Computed values

formula, space group, method, position of the strongest infrared absorption band [1/cm], infrared intensity IIR of the strongest IR-active phonon [km/mol], total IR intensity [km/mol], highest polar LO phonon frequency [1/cm]
CuMg30AlO32, P4/mmm, r2SCAN, 396, 7608, 38664, 741
mercury(I) perrhenate, P21/c, r2SCAN+rVV10 and r2SCAN, 872, 919, 3079, 1001